Computed values

## Sc2BiSe in R3m, neutral vacant selenium site (Vac_Se), supercell of 28 atoms
DFT-PBEsol results
electronic density of states near the Fermi level (within about 0.4 eV): 0.722 states/eV per atom

## PtPdGe2 in Pmn2_1
DFT-PBEsol results
electronic density of states near the Fermi level (within about 0.4 eV): 0.279 states/eV per atom
isotropic shear modulus μ (Hill approximation): 60.30 GPa
Hill-averaged Young's modulus: 160.2 GPa
max. Γ phonon freq. (computed cell): 248.4 cm^-1
isotropic Poisson ratio (VRH): 0.328
aggregate compressional wave velocity V_P: 4.509 km s⁻¹